DFT results

Cu3GeTa3O11 (space group R-3c) was studied in r2SCAN+U, where its bulk modulus equals 221 GPa. Within GGA-PBEsol, Rb2Ti3InBi4 (space group R-3m, No. 166) (remark: the magnetic order is undecided) is found to have a magnetic moment of 0.04 μB/atom.